Simulation summary

MS2 gives KBaSb in P-62m an electron effective mass of 0.25 m₀.

bond-order (force field) gives ordered CdSe0.5Te0.5 in Pmn2_1, orthorhombic a Hill shear modulus of 18.34 GPa, an E_Hill of 48.22 GPa, a ν (Hill average) of 0.315, a longitudinal wave velocity of the polycrystalline aggregate of 3.404 km/s, a speed of sound (shear waves, polycrystal) of 1.769 km/s and a θD^el of 188.5 K.

MACE-MPA-0 (machine-learned potential) gives Mn3Co2 in C2/c, monoclinic a min. optical phonon freq. at Γ (imag. as negative) of 104.2 cm^-1.

rVV10 gives Si2C3 in Imma, orthorhombic (under biaxial strain of +1.6% in the (010) plane) a V/N of 11.8 A^3/atom.

r2SCAN meta-GGA predicts that FeNi4Zn3 in P4/mmm, tetragonal (under biaxial strain of -1% in the (001) plane) has a theoretical energy gap of 0.00 eV.

DFT (PBEsol) predicts that LaScOS2 in P4/nmm, tetragonal (with the lattice vectors of LaScOSe2) has an electron effective mass of 0.52 m₀.

MS-B86bl gives CaCoPt2Ga4 in R-3m, rhombohedral (remark: doubtful: it includes the strain energy of another functional's geometry) a formation energy of -0.60 eV per atom.

HSE06 hybrid DFT predicts that Au8Zn2In in C2/m has a V/N of 17.3 A^3/atom.

HISS predicts that Sc5Cu4Al in P4/mmm, tetragonal (uniaxially strained by +3% along [100]) has a density of states N(E) averaged over approximately EF ± 0.2 eV of 0.497 states/eV per atom.

r2SCAN meta-GGA gives HoInSe2 in R-3m, rhombohedral a total magnetic moment per atom of 0.99 μB per atom.

DFT (PBEsol) gives TiMoNiSi3 in Amm2, orthorhombic a formation energy of -0.45 eV per atom.

MS-B86bl gives Sc5Pt4In in P4/mmm, tetragonal (remark: doubtful) a density of states N(E) averaged over approximately EF ± 0.2 eV of 0.512 states/eV per atom.

DFT (PBEsol) predicts that YAlTa2O8 in P2, monoclinic has an electron effective mass of 1.99 m₀.

r2SCAN meta-GGA gives zinc tin antimonide in I-42d, tetragonal (+3% [100] uniaxial strain, lateral dimensions fixed) a ⟨dNN⟩ of 2.721 Å, a shortest Sn–neighbor distance in the first coordination shell of 2.857 Å and a longest Sn–neighbour distance in the first coordination sphere of 2.860 Å.

SevenNet-0 (machine-learned potential) gives SrTi2ZrO6 in P4/mmm, tetragonal a C11 of 284.4 GPa, a C12 of 118.1 GPa, a C13 of 111.7 GPa, a C33 of 330.7 GPa and a C44 of -286.7 GPa.

r2SCAN+D3(BJ) predicts that Cd2Zn3Ga3 in R32, rhombohedral (under biaxial strain of +1% in the (0001) plane) has a V/N of 17.4 A^3/atom.

OFR2 predicts that CuSi in P6_3/mmc, hexagonal has a Fermi-surface average of vF of 7.880 10⁵ m/s and a relative energy E_rel (reference: Immm structure) of 350.4 meV atom⁻¹.

TM predicts that copper cadmium tin selenide in Pmm2, orthorhombic has a density of states N(E) averaged over approximately EF ± 0.2 eV of 0.076 states/eV per atom.

r2SCAN meta-GGA gives CaAgZnSi2 in I-4m2, tetragonal a C33 of 171.1 GPa, a C44 of 56.83 GPa, a ν (Hill average) of 0.247, a longitudinal wave velocity of the polycrystalline aggregate of 5.516 km/s, a speed of sound (shear waves, polycrystal) of 3.196 km/s and a θD^el of 400.0 K.

PBEsol+DMFT predicts that RhPd3 in C2/m has a largest screened d-shell local moment in the paramagnetic phase of 0.364 Bohr magnetons, a largest instantaneous d-electron local moment of 1.313 Bohr magnetons and a mass enhancement m*/m of 1.318.

HSE06+D3 gives C10H10Cl2CdN6O2 in P-1 (+2.4% biaxial strain in the (001) plane, other dimensions held) a ⟨dNN⟩ of 1.280 Å, a shortest H–neighbor distance in the first coordination shell of 1.008 Å and a longest H–neighbour distance in the first coordination sphere of 1.084 Å.

HSE06 hybrid DFT gives carbon disulfide in P4_2/mnm, tetragonal (at 2 gigapascals) a theoretical minimum direct energy gap of 3.334 eV.

rev-vdW-DF2 predicts that KCuBi2O2S2 in P-4m2 has a hole conductivity effective mass (directional harmonic mean) of 0.964 m₀.

r2SCAN meta-GGA predicts that Ti2CoNiSi2 in R3m has a density of states N(E) averaged over approximately EF ± 0.2 eV of 0.606 states/eV per atom, a Hill shear modulus of 49.32 GPa, an E_Hill of 133.7 GPa, a C11 of 231.8 GPa, a C12 of 115.5 GPa and a C13 of 120.5 GPa.

DFT-LDA gives Ca4Au3Sb in I4/mmm, tetragonal a density of states N(E) averaged over approximately EF ± 0.2 eV of 0.442 states/eV per atom.

r2SCAN meta-GGA gives Ba3HfZr2Sb6 in C2/m a formation energy of -0.99 eV per atom.

MACE-MPA-0 (machine-learned potential) gives Mn3Ni in P-4m2 a θD^el of 521.8 K.

rMGGAC gives Mo2VS4Se2 in P3m1, trigonal a largest on-site spin moment of 1.130 Bohr magnetons.

DFT (PBEsol) gives Cu6Hf2ZrAs6 in P-31m, trigonal a V/N of 16.6 A^3/atom.

r2SCAN meta-GGA predicts that Y4NiGa3 in Imm2 has a theoretical density of 5.622 g/cm^3, a ⟨dNN⟩ of 2.786 Å, a length of lattice vector a of 3.973 Å, a lattice constant b of 4.308 Å, a cell parameter along the c axis of 21.52 Å and an average distance from the Ni site to its 9 nearest neighbors of 2.909 Å.

r2SCAN meta-GGA gives Sb in Im-3m (at 1 GPa) a length of lattice vector a of 3.755 Å, a theoretical density of 7.640 g/cm^3, a ⟨dNN⟩ of 3.252 Å, a shortest Sb–neighbor distance in the first coordination shell of 3.252 Å, a longest Sb–neighbour distance in the first coordination sphere of 3.252 Å and a ΔV/V0 of -1.447 %. In experiments on Sb (rhombohedral, R-3m) at ambient pressure, the density is 6.6 g/cm³.

r2SCAN meta-GGA gives InSbSe2 in C2/m, monoclinic a hole conductivity effective mass (directional harmonic mean) of 0.332 m₀.